DFT results

Q: What does r²SCAN give for Ag segregated to the Σ3 (112)[1-10] coherent twin STGB in body-centred cubic Mo (substituting for Mo, 1.37 solute atoms per nm²)?
A: The nearest-neighbor Ag-Mo distance (shortest) is 2.71 Å, the net Bader charge of the Ag solute atom is -0.63 e and the GB expansion along the plane normal, referenced to the clean GB is 0.01 Å.